Simulation summary

According to hybrid DFT (HSE06), an interfacial N dangling bond backed by two Ga and one Al, with F added, in SiO2 on the polar faces of Al0.25Ga0.75N (1.1 Å into the Al0.25Ga0.75N from interface 2, the N face, (000-1), of Al0.25Ga0.75N against SiO2) (remark: one site in one model; the site was built around H, so may be tight; a lower structure may be missing; not checked against measurements) has an E_pass (vs. F2 molecules, EF at Al0.25Ga0.75N midgap, exothermic if negative) of -1.26 eV and a reaction energy for defect + HF → passivated defect + 1/2 H2 (negative if exothermic), Fermi level at midgap of Al0.25Ga0.75N of 1.65 eV.